Simulation summary

With GGA-PBEsol, we obtain for Ni_Co in B20 cobalt monosilicide (1 of 16 replaced) (remark: doubtful: it includes the strain energy of another functional's geometry) a ΔE_sub of 0.18 eV. Calculations on Br_Se in HgMg2S2Se (P3m1) (1 of 4 replaced) with PBEsol+D3 (remark: doubtful: it includes the strain energy of another functional's geometry) yield a ΔE_sub of 0.36 eV. With r2SCAN meta-GGA, we obtain for Cd_Tl (next to 1 As and 3 P) in AlTlPAs (R3m) (1 of 8 replaced) (remark: doubtful: it includes the strain energy of another functional's geometry) a ΔE_sub of -0.36 eV. Calculations on Cd_Al (site 1 of 2) in Al2GaSb3 (P3m1) (1 of 8 replaced) with GGA-PBE yield a ΔE_sub of 0.70 eV. With GGA-PBE, we obtain for Fe_Cu in Al4CuTi (Cmmm) (1 of 4 replaced) (remark: doubtful: it includes the strain energy of another functional's geometry) a ΔE_sub of -0.70 eV. Calculations on Se_N (next to 3 Si) in Ge3Si3N8 (R3) (1 of 16 replaced) with MACE-MPA-0 (machine-learned potential) yield a ΔE_sub of 2.82 eV. Calculations on Hf_La in La2O2Se (lanthanum oxyselenide) (P-3m1) (1 of 12 replaced) with GGA-PBEsol yield a ΔE_sub of 2.05 eV. With MACE-MPA-0 (machine-learned potential), we obtain for N_O (site 2 of 3) in Zr2LaNaO6 (Imm2) (1 of 18 replaced) a ΔE_sub of 4.80 eV. With PET-OMat-S (machine-learned potential), we obtain for P substituting for Ge (site 5 of 5) in Ge5Si7 (R3) (1 in 10) a ΔE_sub of 0.14 eV. With GGA-PBE, we obtain for Sb_Sn in α-PbO2-type tin dioxide (1 of 8 replaced) (remark: doubtful) a ΔE_sub of 1.23 eV. With SevenNet-0+D3(BJ) (machine-learned potential), we obtain for Se_S (next to 3 Mo) in MoSnS4 (P-6m2) (1 of 16 replaced) a ΔE_sub of 0.26 eV. Calculations on substitutional vanadium on the tin site in stannite-type copper cadmium tin selenide (1 of 4 replaced) with GGA-PBEsol yield a ΔE_sub of 0.00 eV.